Calculated properties

Sr2Pt3AuSi4 (P-4m2), (100) surface, ending in SrPtAuSi2 over SrPt2Si2
functional: DFT-r2SCAN
work function: 3.91 eV

MgPTe₃ (R3̄, rhombohedral)
functional: r2SCAN+rVV10
layer exfoliation energy: 16.4 meV Å⁻²
energy cost per atom of exfoliating a layer: 69 meV atom⁻¹
ionisation energy I of the free-standing layer: 5.54 eV
monolayer EA: 4.28 eV

Pb₂ZrTiO₆ (R3m, rhombohedral), Sn_Ti center, growth conditions giving the lowest defect formation energy
functional: r2SCAN with HSE06 band edges
defect formation energy with EF halfway between the VBM and CBM: 0.11 eV

beta-GeS₂ (P2₁/c, monoclinic), F_S center, Wyckoff 4e, x = 0.22, y = 0.04, z = 0.38
functional: DD-RSH-CAM
remark: further charges may be stable
(−1/+1) defect level above the top of the valence band: 2.60 eV
(−1/+1) defect level below the bottom of the conduction band: 1.79 eV

Cd₂SnGeP₄ (I4̄, tetragonal), Er_Cd center, Wyckoff 2c, x = 0, y = 0.5, z = 0.25, in the chemical potential limit that most favors the defect
functional: r2SCAN with HSE06 band edges
defect formation energy with EF halfway between the VBM and CBM: 1.44 eV

V₃GeN (Cmcm, orthorhombic), (010) surface plane, top layer Ge, then 2 V
functional: DFT-r2SCAN
tensile surface stress τ averaged over in-plane directions: 1.6 N/m

Cs₂WS₄ (Pnma, orthorhombic), (101) surface plane, top layer Cs, then 2 S and S
functional: r2SCAN+rVV10
occupied surface-state energy relative to the VBM: 0.27 eV
tensile surface stress τ averaged over in-plane directions: 0.0 N/m

delafossite LaCuO₂ (R3̄m, rhombohedral), (011̄2) surface plane, top layer O, then LaCu
functional: DFT-r2SCAN
occupied surface-state energy relative to the VBM: 0.34 eV
tensile surface stress τ averaged over in-plane directions: 0.3 N/m

ordered ZrSe₀.₅S₁.₅ (C2/m, monoclinic), Vac_S center, Wyckoff position 4i (0.37, 0, 0.05)
functional: r2SCAN+rVV10 with HSE06 band edges
remark: further charges may be stable
(+1/+2) defect level above the top of the valence band: 1.29 eV
(+1/+2) defect level below the bottom of the conduction band: 0.05 eV
(0/+1) defect level above the top of the valence band: 1.33 eV
(0/+1) defect level below the bottom of the conduction band: 0.01 eV

Ti₃MoC₄ (R3̄m, rhombohedral), (011̄8) surface plane, top layer Ti₃MoC₄, then Ti₃MoC₄
functional: DFT-r2SCAN
work function: 4.01 eV

AgIn₅Te₈ (P4̄2m, tetragonal), (103) surface plane, top layer 2 Te, then In, from the bulk band edges
functional: DFT-HSE06
VBM depth below vacuum: 5.68 eV

W6Fe6C (Fd-3m), (111) surface, ending in Fe over 3 W
functional: DFT-r2SCAN
work function: 4.47 eV

chalcopyrite InGaP2 (I-42d), interstitial H
functional: DFT-HSE06
(−1/+1) defect level above the top of the valence band: 1.37 eV
(−1/+1) defect level below the bottom of the conduction band: 0.60 eV

low-pressure Mg₃BN₃, Li_Mg center, 4f (1/3, 2/3, z) with z = 0.12
functional: DD-RSH-CAM
remark: further charges may be stable
(−1/0) defect level above the top of the valence band: 1.66 eV
(−1/0) defect level below the bottom of the conduction band: 1.88 eV

antifluorite K₂PtCl₆, Ptᵢ center
functional: DFT-HSE06
(+2/+4) defect level above the top of the valence band: 0.27 eV
(+2/+4) defect level below the bottom of the conduction band: 2.80 eV
(+1/+2) defect level above the top of the valence band: 1.77 eV
(+1/+2) defect level below the bottom of the conduction band: 1.29 eV
(0/+1) defect level above the top of the valence band: 2.50 eV
(0/+1) defect level below the bottom of the conduction band: 0.57 eV

ordered MgSe₀.₂S₀.₈ (I4/mmm, tetragonal), Cl_S center, site 4e, (x, y, z) = (0, 0, 0.1), μ limit with the lowest defect E_form
functional: r2SCAN with HSE06 band edges
defect formation energy with EF halfway between the VBM and CBM: -0.64 eV